{"compound": "Pd5Al", "space_group": "C2/m", "method": "LAK", "calculated band gap [eV]": 0.00}
{"compound": "MgV2Te4", "space_group": "C2/m", "method": "HISS", "calculated band gap [eV]": 0.44}